DFT results

crystal, space group, system, functional, remark, formation energy from the elements [eV atom⁻¹], experiment
WMoS3Te, Pm, -, rev-vdW-DF2, -, -0.76, -
trigonal NiAgCu2, P-3m1, -, DFT (PBE), -, 0.13, -
Mg2HgZnSe4, Cm, -, SevenNet-l3i5+D3(BJ) (machine-learned potential), -, -0.79, -
GeSiO4, I41md, -, RPBE, -, -1.75, -
orthorhombic TiSi, Cmmm, -, DFT (PBEsol), -, -0.61, TiSi (Pnma): formation enthalpy -39.2 kcal/mol (298 K)
TiGeO4, Cmmm, -, MACE-MPA-0 (machine-learned potential), -, -2.48, -
CuGaPCl, I212121, -, SevenNet-l3i5+D3(BJ) (machine-learned potential), -, -0.27, -
Ge4HfSn2SiO16, P1, -, r2SCAN meta-GGA, -, -2.02, -
wurtzite CdTe, -, -, DFT-LDA, doubtful: it includes the strain energy of another functional's geometry, -0.35, "CdTe (ZnS type, F-43m): formation enthalpy -24.33 kcal/mol (298 K)"
orthorhombic TaW, Cmmm, -, vdW-DF-cx, doubtful: it includes the strain energy of another functional's geometry, -0.06, -
monoclinic Cd3TeSSe, Cm, -, PBE+D3, doubtful: it includes the strain energy of another functional's geometry, -0.56, -
tetragonal HfZrV4H8, I-4, -, DFT (PBE), -, -0.32, -
monoclinic HfZrSnSe6, Cm, "freestanding sheet, number of layers: 1", DFT-LDA, doubtful: it includes the strain energy of another functional's geometry, -0.95, -
orthorhombic CaCdZn2O4, Amm2, -, BLYP+D3, -, -2.01, -
monoclinic Zr2TiPdSi4, Pm, -, AM05, doubtful: it includes the strain energy of another functional's geometry, -0.77, -
BeZn3O4, Cm, -, SevenNet-l3i5 (machine-learned potential), -, -1.69, -